1. oxygen vacancy near the a-Y₂O₃/a-SiO₂ interface, 4.3 Å from interface 1 in a-SiO₂, coordinated by 2 Si: DFT (r2SCAN) (remark: one site in one model; one charge is only metastable; the same calculation in HSE06 missed its lab check) ε(+1/0) − E_VBM, a-Y₂O₃ -0.06 eV